DFT results

Compound, Space group, System, Method, Remark, Pair binding energy (positive when binding is favorable) [eV]
Cu, Fm-3m, "Mo-B pair (Mo on Cu's site and interstitial B), 108-site supercell, 4.11 Å apart, sharing 1 host neighbour, B beside 6 Cu", PBEsol on rescaled r2SCAN geometries, not checked against measurements; the lone B has another site of nearly the same energy, 0.019